Within r2SCAN, the (11-20) surface of Ti10Sn7 (space group P-31m) (8.1 Å film) is found to have a work function Φ of 4.10 eV.
Within EV93, chlorine replacing tellurium (3-fold site) in a sheet of Sb2Te3 (sublattice concentration 1/36) (remark: doubtful) is found to have a work function Φ of 3.78 eV.
Within OFR2, the (101) surface plane of La2SbO2 (space group I4/mmm) (film thickness 7.7 Å) (remark: doubtful: the cells may differ in a second way, such as a distortion that only some of them made, so their differences needn't come from the stated change) is found to have a work function Φ of 1.78 eV.
Within HISS, the (11-20) surface plane of Sc4GaAlN2 (space group P-6m2) (film thickness 4.8 Å) is found to have a work function Φ of 3.12 eV.
An isolated sheet of ReOF2 was studied in r²SCAN+rVV10, where its work function Φ equals 7.19 eV.
Within r²SCAN+rVV10, the (010) surface of Ta3W2Mo2 (space group P-1) (11.9 Å film) is found to have a work function Φ of 4.25 eV.
The (100) surface plane of TaNb2C3 (space group P4/nmm) (film thickness 4.7 Å) was studied in HSE06, where its work function Φ equals 4.02 eV.
Within r²SCAN+SOC, the (100) surface plane of PdCu3 (space group I4/mmm) (film thickness 5.5 Å) (remark: doubtful: the k-mesh, or the interpolation on it, may be too coarse) is found to have a work function Φ of 4.57 eV.